Computed values

MACE-MPA-0 (machine-learned potential) gives Li2 Si1 Sr1 Te4 [I$\bar{4}$2m] (+1.6% (001) biaxial strain) a strain energy of 2.044 meV/atom and an average in-plane stress (tensile positive) of 0.671 GPa. r²SCAN gives F2 H1 Tl1 [R$\bar{3}$m] (uniaxially strained by +0.5% along [0001]) a strain energy of 0.026 meV/atom and a σ$_{uniaxial}$ (tensile > 0) of 0.072 GPa. SevenNet-l3i5 (machine-learned potential) predicts that SrMgC2O6 [R-3] (-2% biaxial strain in the (0001) plane) has a strain energy of 5.470 meV/atom and an average in-plane stress (tensile positive) of -3.709 GPa. PET-OMat-S (machine-learned potential) predicts that niobium diarsenide (NbAs$_2$) [C2/m] (+1.5% (100) biaxial strain) has a strain energy of 5.258 meV/atom and an average in-plane stress (tensile positive) of 2.928 GPa.